Computed values

K2AgF3 (P-3m1) by DFT-PBEsol -> static dielectric constant 7.2